First-principles data

Q: What does MS-B86bl give for a Ga atom occupying a Cu lattice site (Ga_Cu) in L12 AuCu3 (1 in 24) (remark: doubtful: it includes the strain energy of another functional's geometry)?
A: The substitution energy is -0.34 eV.

Q: What does DFT (LDA) give for PdNi4AlP (P4/mmm, tetragonal)?
A: The DOS within ~0.4 eV of EF is 0.300 states/eV per atom.

Task: estimate the MACE-MPA-0 (machine-learned potential) result for a neutral As-on-In antisite (site 3 of 5) in In7AlAs8 (Pmm2) (32-atom cell, from the pure elements).
Answer: E_form 1.43 eV

Q: What does r2SCAN+SOC give for a neutral vacant Ba site (Va_Ba) (18-fold site) in Ba3Cu3Si2 (R-3m, rhombohedral) (32-atom cell)?
A: The DOS within ~0.4 eV of EF is 0.326 states/eV per atom.

Task: estimate the DFT-HSE06 result for the (010) surface of La6PtSe5 (C2/m) (6.4 Å film) (remark: doubtful: this k-mesh is coarse for a metal).
Answer: electron affinity 2.47 eV

Q: What does SOGGA give for a neutral Li antisite on the Zr site (Li_Zr) in Rb2Li2ZrTe4 (C2, monoclinic) (36-atom cell) (remark: doubtful: the moment doesn't fit the electron count, so bands are partly filled on this k-mesh)?
A: The total spin moment per cell is 0.751 Bohr magnetons and the highest spin moment of any atom is 0.104 Bohr magnetons.

Task: estimate the DFT-r2SCAN result for Cs2VF4(100) surface (I4/mmm, tetragonal) (8.5 Å film) (remark: not the ground state).
Answer: VBM depth below vacuum 1.41 eV

Task: estimate the DFT-r2SCAN result for Mn2ZnGa (P4/mmm, tetragonal).
Answer: lattice parameter along the a axis 3.855 angstrom and c-axis length 3.684 angstrom